An O atom (bonded to 3 Ga; 2.95 Å from the defect) at interstitial H (charge -1; as H on metal; nearest metals Ga at 1.6 Å, Ga at 2.5 Å, In at 2.7 Å, Ga at 2.9 Å and Ga at 3.4 Å) in amorphous In-Ga-Zn oxide (In:Ga:Zn = 1:4:1) was studied in DFT-r2SCAN (remark: not checked against measurements; a learned potential made the glass; usually not the lowest form at this charge; without the cell's charged background, about 0.2 eV higher per unit of positive charge; with the core hole its sign may differ), where its initial-state O 1s core-level shift (CLS) from the mean O binding energy in the defect-free film equals 0.24 eV and its initial-state chemical shift of the O 1s XPS binding energy from the same atom's defect-free value equals 0.09 eV. Within CCSD(T)//ωB97X-D3(BJ), the gas-phase dissociation MoO2Cl(OMe) → MoO2(OMe) + Cl (remark: not checked against measurements; some of this molecule's thresholds have a large triples correction) is found to have a BDE(0 K) of 4.29 eV. the gas-phase dissociative ionization e⁻ + SnCl3(OtBu) → SnCl3⁺ + OtBu + 2 e⁻ was studied in B2GP-PLYP-D3(BJ)//ωB97X-D3(BJ) (remark: not checked against measurements), where its thermochemical threshold at 0 K equals 11.95 eV. Within transition-state theory on optB88-vdW//r2SCAN+rVV10 (no better than guessing on published processes), the initial uptake of (1,3-cyclohexadiene)(p-cymene)ruthenium with no inhibitor on OH-terminated amorphous WO<sub>3</sub> (4.1 groups/nm², a model for natively oxidized W) compared to OH-terminated amorphous SiO<sub>2</sub> (4.1 groups/nm²) (precursor at 10 Pa) (remark: r2SCAN+rVV10 missed its lab check on sticking probabilities; first steps on ideal surfaces, not a film's selectivity; one patch of a glass that a learned potential made; the limits are for a further step that takes 1 s or no time; the slab has a lower form; this approach missed its lab check on selectivity; uptake on SiO2 may be too low; uptake on oxidised W may be too low) is found to have a lower bound on log₁₀(r_W,ox/r_SiO<sub>2</sub>) for oxidized W at 150 °C of -9.7, a lower bound on log₁₀(r_W,ox/r_SiO<sub>2</sub>) for oxidized W at 250 °C of -8.8, a lower bound on log₁₀(r_W,ox/r_SiO<sub>2</sub>) for oxidized W at 350 °C of -7.8, an upper estimate of the log10 relative uptake rate, surface-oxidized W versus SiO<sub>2</sub>, at 150 °C of 4.1, an upper estimate of the log10 relative uptake rate, surface-oxidized W versus SiO<sub>2</sub>, at 250 °C of 0.7 and an upper estimate of the log10 relative uptake rate, surface-oxidized W versus SiO<sub>2</sub>, at 350 °C of 2.5. A Zn atom (bonded to 4 O; 3.52 Å from the defect) at an O vacancy (charge +2; the missing O was bonded to 1 In, 1 Ga and 1 Zn; nearest metals Zn at 1.7 Å, In at 2.3 Å, Ga at 2.3 Å, Ga at 3.3 Å and Zn at 3.5 Å) in amorphous InGaZnO<sub>4</sub> with a low mass density of 4.75 g cm⁻³ was studied in LAK on r2SCAN geometries (remark: such values missed their lab check; a learned potential made the glass), where its ⁶⁷Zn quadrupolar coupling constant C_Q equals -31.5 MHz. The initial uptake of bis(cyclopentadienyl)dihydridomolybdenum after the inhibitor acetylacetone (enol) (100 Pa; a full layer wherever it stays) on bare TiN(100) versus amorphous SiO2 with 4.1 OH per nm² (precursor at 10 Pa) was studied in transition-state theory on rev-vdW-DF2//r2SCAN+rVV10 (no better than guessing on published processes) (remark: this method missed its lab check on sticking probabilities; first steps on ideal surfaces, not a film's selectivity; one patch of a glass that a learned potential made; the slab has a lower form; this approach missed its lab check on selectivity; uptake on SiO2 may be too high; uptake on TiN(100) may be too low), where its lg of the uptake rate on TiN(100) relative to that on SiO<sub>2</sub>, at 350 °C equals -38.1. wurtzite AlN with Ga on 8.33% of the cation sites and Gd on 8.33% of the cation sites (stress-free, one quasi-random Al40Ga4Gd4N48 cell) was studied in r2SCAN+rVV10, where its ε<sub>11</sub>^S (static, ⊥ c) equals 8.79 and its low-frequency dielectric constant for E ∥ c, clamped cell equals 10.24. Ir(CH<sub>3</sub>CH(CH<sub>2</sub>)CH<sub>3</sub>)F<sub>5</sub> on the mixed Al/Ir termination of IrAl(110) was studied in rev-vdW-DF2 (remark: a bond is so stretched that an adsorbate may be little more than its pieces; some starts fell apart, so it may be short-lived), where its q<sub>ads</sub> (Bader) equals -2.11 e, its work function change upon adsorption at one adsorbate per 1.79 nm² equals 0.56 eV and its upper end of the adsorbate's harmonic vibrational spectrum equals 3064 cm^-1. A Zn atom (bonded to 4 O at 1.94 to 1.98 Å) in amorphous In-Zn-O with In:Zn = 1:3 (defect-free, quenched sample 1) was studied in r2SCAN with semicore states (remark: such values missed their lab check; a learned potential made the glass), where its ⁶⁷Zn quadrupolar coupling constant C_Q equals -11.7 MHz. the reaction cyclo[C(C(C)(CH3))CHCHC(CH2)CHCH]* → cyclo[C(C(C)(CH3))CHCC(CH2)CHCH]* + H* on Ru(0001) was studied in RPBE//rev-vdW-DF2 (remark: not checked against measurements), where its energy change of the surface reaction, each species adsorbed on its own equals 0.42 eV. substitutional Al at the Ni site 0.5 Å below the Ni/Si-terminated NiSi(111) surface (axes b < a < c) was studied in rev-vdW-DF2 (remark: this method missed its lab check on pure metals), where its Al-for-Ni substitutional energy E<sub>subst</sub> (reference states: pure solid Al, pure ferromagnetic solid Ni) equals 0.36 eV and its segregation energy ΔE<sub>seg</sub> referenced to a like site 4.0 Å beneath the surface (negative values favour this site) equals -1.53 eV. Chromium on the indium site (Cr<sub>In</sub>) in cubic indium(III) phosphide (F-43m) was studied in DFT-HSE06 (remark: this method missed its lab check), where its maximum stable charge state equals 1 e and its minimum stable charge state equals -1 e. Within B2GP-PLYP-D3(BJ)//ωB97X-D3(BJ), the gas-phase dissociative electron attachment e⁻ + FeBr2(CO)4 → FeBr(CO)4 + Br⁻ (remark: not checked against measurements) is found to have a thermochemical threshold at 0 K of -1.91 eV. A vacancy–bismuth defect pair (V<sub>Ge</sub>–Bi<sub>Ge</sub>) in α-germanium (net spin 2 μB at charge -1 and 1 μB at charge -2) was studied in DFT-HSE06 (remark: the spin is unsure; depends on the cell's size; such values missed their lab check), where its 0 K emission peak width (FWHM) for capture of a CBM electron by the -1 charge state equals 0.07 eV and its emission linewidth at 0 K for hole capture by the -2 charge state equals 0.05 eV. a free-standing ZrO<sub>2</sub> slab (parent phase: non-polar orthorhombic Pbcn, orientation: (100), cation layers: 4) (indexed on a 5.0 × 5.6 × 5.2 Å cell, bare) was studied in r2SCAN on r2SCAN+rVV10 geometries (remark: not checked against measurements), where its E(parent bulk) − E(monoclinic P21/c bulk) equals 125.9 meV per cation. Within rev-vdW-DF2, Mo(321) with an adlayer of Cl atoms (1.11 nm² cell) is found to have a Φ at 7.2 adsorbates per nm² of 5.08 eV, an adsorbate Bader charge, averaged over the adlayer, at 7.2 adsorbates/nm² of -0.56 e, a Φ at 9.0 adsorbates per nm² of 5.02 eV, an adsorbate Bader charge, averaged over the adlayer, at 9.0 adsorbates/nm² of -0.55 e, a Φ at 10.8 adsorbates per nm² of 5.13 eV and an adsorbate Bader charge, averaged over the adlayer, at 10.8 adsorbates/nm² of -0.52 e. Within r2SCAN+SOC + Boltzmann transport with a constant mean free path, cubic ScRh<sub>3</sub>C (Pm-3m) (r2SCAN structure) (remark: not checked against measurements; its Fermi surface is small, so slight doping could change this greatly) is found to have a transverse ordinary magnetoresistance Δρ/ρ<sub>0</sub> (three-axis mean, B × mean free path = 100 T·nm) of 2.3 %, a transverse ordinary magnetoresistance Δρ/ρ<sub>0</sub> (three-axis mean, B × mean free path = 1000 T·nm) of 110 %, a relative resistivity change from orbital motion in a longitudinal magnetic field, averaged over three axes at Bℓ = 100 T nm of 0.23 % and a relative resistivity change from orbital motion in a longitudinal magnetic field, averaged over three axes at Bℓ = 1000 T nm of 2.6 %. Within transition-state theory on rev-vdW-DF2//r2SCAN+rVV10, the reaction Ru(acac)2(CO)2 → Ru(acac)2(CO)* + CO (Ru(acac)2(CO)2 = bis(acetylacetonato)dicarbonylruthenium) at a full inhibitor layer of (dimethylamino)trimethylsilane (bound by SiMe3(NMe2) + H* → SiC3H9* + C2H7N; 2.8 per nm²) on amorphous SiO<sub>2</sub> with 4.1 OH/nm² (1.45 nm² cell, gas at 10 Pa) (remark: not checked against measurements; a higher saddle may lie on the way; from a constrained structure, not a true saddle; one patch of a glass that a learned potential made; the separated products may be too high; the slab has a lower form; with estimated vibrations) is found to have a log10 of the net rate per site in s⁻¹ at 150 °C, for this reaction in the absence of competing ones of -35.7, a log10 of the net rate per site in s⁻¹ at 250 °C, for this reaction in the absence of competing ones of -29.6 and a log10 of the net rate per site in s⁻¹ at 350 °C, for this reaction in the absence of competing ones of -25.4. the gas-phase dissociative ionization e⁻ + W(vinyl)F5 → WF5 + C2H3⁺ + 2 e⁻ was studied in B2GP-PLYP-D3(BJ)//ωB97X-D3(BJ) (remark: not checked against measurements), where its thermochemical threshold at 0 K equals 11.08 eV. Within PBEsol on r2SCAN geometries, a single interstitial Cu atom in a-Ta<sub>50</sub>N<sub>32</sub>O<sub>18</sub> (relaxed from the largest voids, mean over sites) (remark: not checked against measurements; a learned potential made the glass; the glass settled further at some sites) is found to have a solution energy referenced to bulk Cu of 1.00 eV. An F atom (bonded to 3 Rh of the surface) of reacted SF6 (split into F3S (on Rh) and 3 × F (on Rh)) on pristine Rh(111) (coverage 1.01 per nm²) was studied in r2SCAN ΔSCF on r2SCAN+rVV10 geometries (remark: its lab check passed, but had no case like this; other products may be lower), where its BE(F 1s) relative to the Fermi edge with single-line experimental calibration equals 682.69 eV. Aluminum on the carbon site (Al<sub>C</sub>) in 4H-silicon carbide (4H polytype, hexagonal (h) C site, charge +1, 2 unpaired electrons) was studied in r2SCAN + T-matrix (remark: not checked against measurements; the defect's scattering is probably a little low; a weak resonance can come from the cell's size; leaves out scattering by the defect's spin or reorientation), where its resonant frequency of phonon–defect scattering equals 4.9 THz. a single Co adatom on one pseudomorphic layer of Ti grown on Ta(110) was studied in DFT-PBEsol (remark: functionals disagree on its spin; the added element's arrangement is assumed), where its closest Ti separation at the energetically most favourable adsorption site equals 2.23 Å, its adsorption height at the most stable site, measured from the clean surface's topmost atom equals 1.50 Å, its Bader charge at the preferred adsorption site equals -1.00 e and its size of the adatom's Hirshfeld spin moment at its lowest-energy binding site equals 0.00 μB. Within PBEsol + non-self-consistent spin-orbit coupling on rescaled r2SCAN geometries, a free-standing 0.8 nm diameter [110] nanowire of PtAl (P213) (24 atoms per repeat, as Al12Pt12, 300 K, current along the wire) (remark: not checked against measurements) is found to have a ballistic-limit conductance (chemical potential shift Δμ = -0.2 eV) of 2.89 G₀, a ballistic-limit conductance (chemical potential shift Δμ = -0.1 eV) of 2.32 G₀, a ballistic-limit conductance (chemical potential shift Δμ = +0.1 eV) of 2.41 G₀ and a ballistic-limit conductance (chemical potential shift Δμ = +0.2 eV) of 1.95 G₀.